{"compound": "a-InGaZnO (In:Ga:Zn = 2:1:2)", "system": "Zn atom (bonded to 5 O at 1.99 to 2.26 Å), quenched sample no. 3, free of defects", "method": "DFT (r2SCAN)", "remark": "such values missed their lab check; a learned potential made the glass", "C_Q(⁶⁷Zn) [MHz]": 6.7, "asymmetry parameter η of the electric field gradient tensor": 0.77}
{"compound": "InGaZnO4 in a low-density amorphous state at 4.75 g/cm³", "system": "Zn atom (bonded to 4 O; 3.84 Å from the defect) at an O vacancy holding two H (charge +2; as one H on metal and a hydroxyl; the missing O was bonded to 2 In and 1 Ga; nearest metals Ga at 1.7 Å, In at 2.0 Å, In at 2.4 Å, Ga at 3.3 Å and Zn at 3.8 Å)", "method": "LAK on r2SCAN geometries", "remark": "such values missed their lab check; a learned potential made the glass", "C_Q(⁶⁷Zn) [MHz]": -28.7}
{"compound": "a-InGaZnO (In:Ga:Zn = 1:2:1)", "system": "Zn atom (bonded to 5 O; 2.72 Å from the defect) at interstitial H (charge +1; as a hydroxyl; nearest metals Ga at 2.3 Å, Zn at 2.4 Å, Ga at 2.5 Å, Zn at 2.7 Å and Ga at 2.9 Å)", "method": "HSE06 on r2SCAN geometries", "remark": "such values missed their lab check; a learned potential made the glass", "C_Q(⁶⁷Zn) [MHz]": 29.7}
{"compound": "a-InGaZnO (In:Ga:Zn = 2:1:1)", "system": "Zn atom (bonded to 4 O; 3.62 Å from the defect) at an O vacancy holding two H (charge +2; as one H on metal and a hydroxyl; the missing O was bonded to 1 In, 1 Ga and 1 Zn; nearest metals Ga at 1.8 Å, Zn at 2.1 Å, In at 2.1 Å, Ga at 3.0 Å and Zn at 3.6 Å)", "method": "DFT (r2SCAN)", "remark": "such values missed their lab check; a learned potential made the glass; includes a lasting rearrangement of the glass", "C_Q(⁶⁷Zn) [MHz]": -35.4, "asymmetry parameter η of the electric field gradient tensor": 0.56}
{"compound": "amorphous In-Ga-Zn oxide (In:Ga:Zn = 1:1:2)", "system": "Zn atom (bonded to 4 O at 1.95 to 2.08 Å), defect-free, quenched sample 6", "method": "LAK on r2SCAN geometries", "remark": "such values missed their lab check; a learned potential made the glass", "C_Q(⁶⁷Zn) [MHz]": 17.7}
{"compound": "a-InGaZnO (In:Ga:Zn = 1:3:6)", "system": "Zn atom (neighbours O at 1.88, 1.89 and 1.92 Å; nearest metal Ga at 3.00 Å; 2.76 Å from the defect) at an O vacancy (charge +2; the missing O was bonded to 1 In and 3 Zn; nearest metals Zn at 2.2 Å, In at 2.4 Å, Zn at 2.8 Å, Ga at 3.0 Å and Zn at 3.0 Å)", "method": "LAK on r2SCAN geometries", "remark": "such values missed their lab check; a learned potential made the glass", "C_Q(⁶⁷Zn) [MHz]": 56.1, "asymmetry parameter η of the electric field gradient tensor": 0.07}
{"compound": "amorphous In-Ga-Zn oxide (In:Ga:Zn = 1:1:4)", "system": "Zn atom (bonded to 4 O at 1.90 to 2.07 Å), defect-free, quenched sample 3", "method": "DFT (r2SCAN)", "remark": "such values missed their lab check; a learned potential made the glass; the sign means little, as η is near 1", "C_Q(⁶⁷Zn) [MHz]": -21.8, "asymmetry parameter η of the electric field gradient tensor": 0.96}
{"compound": "amorphous In-Zn oxide (In:Zn = 1:3)", "system": "Zn atom (bonded to 4 O; 3.39 Å from the defect) at an O vacancy (charge +2; the missing O was bonded to 2 In and 1 Zn; nearest metals In at 2.3 Å, Zn at 2.3 Å, In at 2.7 Å, Zn at 2.8 Å and Zn at 2.9 Å)", "method": "HSE06 on r2SCAN geometries", "remark": "such values missed their lab check; a learned potential made the glass", "C_Q(⁶⁷Zn) [MHz]": 46.2}
{"compound": "a-In-Zn-O (cation ratio In:Zn = 1:5)", "system": "Zn atom (bonded to 5 O at 2.03 to 2.12 Å), quenched sample no. 1, free of defects", "method": "r2SCAN with semicore states", "remark": "such values missed their lab check; a learned potential made the glass", "C_Q(⁶⁷Zn) [MHz]": 10.7}
{"compound": "a-InGaZnO (In:Ga:Zn = 1:3:2)", "system": "Zn atom (bonded to 4 O; 2.86 Å from the defect) at an O vacancy holding two H (charge +2; as one H on metal and a hydroxyl; the missing O was bonded to 2 Ga and 1 Zn; nearest metals Ga at 1.9 Å, Ga at 2.0 Å, Zn at 2.9 Å, Ga at 3.3 Å and Ga at 3.3 Å)", "method": "HSE06 on r2SCAN geometries", "remark": "such values missed their lab check; a learned potential made the glass", "C_Q(⁶⁷Zn) [MHz]": 34.5}
{"compound": "a-In-Zn-O (cation ratio In:Zn = 1:2)", "system": "Zn atom (bonded to 4 O; 2.53 Å from the defect) at interstitial H (charge -1; as H on metal; nearest metals Zn at 1.5 Å, In at 2.2 Å, Zn at 2.5 Å, In at 2.6 Å and Zn at 2.8 Å)", "method": "HSE06 on r2SCAN geometries", "remark": "such values missed their lab check; a learned potential made the glass; usually not the lowest form at this charge; includes a lasting rearrangement of the glass", "C_Q(⁶⁷Zn) [MHz]": 15.4}
{"compound": "a-InGaZnO (In:Ga:Zn = 4:2:3)", "system": "Zn atom (bonded to 4 O; 3.52 Å from the defect) at an O vacancy holding two H (charge 0; as two H on metals; the missing O was bonded to 3 In and 1 Zn; nearest metals Zn at 2.1 Å, In at 2.2 Å, In at 2.3 Å, In at 2.5 Å and Zn at 3.1 Å)", "method": "DFT (r2SCAN)", "remark": "such values missed their lab check; a learned potential made the glass", "C_Q(⁶⁷Zn) [MHz]": -20.7, "asymmetry parameter η of the electric field gradient tensor": 0.33}
{"compound": "amorphous In-Ga-Zn oxide (In:Ga:Zn = 5:1:6)", "system": "Zn atom (bonded to 4 O; 2.63 Å from the defect) at interstitial H (charge +1; as a hydroxyl; nearest metals Zn at 2.3 Å, In at 2.4 Å, In at 2.5 Å, Zn at 2.6 Å and In at 3.0 Å)", "method": "HSE06 on r2SCAN geometries", "remark": "such values missed their lab check; a learned potential made the glass", "C_Q(⁶⁷Zn) [MHz]": 27.5}
{"compound": "a-Ga-Zn-O (cation ratio Ga:Zn = 1:5)", "system": "Zn atom (bonded to 4 O; 3.03 Å from the defect) (the higher in coupling of 2 such) at an O vacancy holding two H (charge 0; as two H on metals; the missing O was bonded to 2 Ga and 1 Zn; nearest metals Ga at 1.7 Å, Zn at 1.9 Å, Ga at 2.9 Å, Zn at 3.4 Å and Zn at 3.6 Å)", "method": "LAK on r2SCAN geometries", "remark": "such values missed their lab check; a learned potential made the glass; includes a lasting rearrangement of the glass", "C_Q(⁶⁷Zn) [MHz]": -17.5}
{"compound": "a-InGaZnO (In:Ga:Zn = 4:1:1)", "system": "Zn atom (bonded to 5 O; 3.68 Å from the defect) at interstitial H (charge +1; as a hydroxyl; nearest metals Ga at 2.4 Å, In at 2.6 Å, In at 2.6 Å, In at 2.9 Å and Ga at 3.2 Å)", "method": "DFT (r2SCAN)", "remark": "such values missed their lab check; a learned potential made the glass", "C_Q(⁶⁷Zn) [MHz]": -26.7, "asymmetry parameter η of the electric field gradient tensor": 0.80}
{"compound": "a-Ga-Zn-O (cation ratio Ga:Zn = 2:1)", "system": "Zn atom (bonded to 4 O at 1.90 to 1.99 Å), quenched sample no. 1, free of defects", "method": "HSE06 on r2SCAN geometries", "remark": "such values missed their lab check; a learned potential made the glass", "C_Q(⁶⁷Zn) [MHz]": 19.0}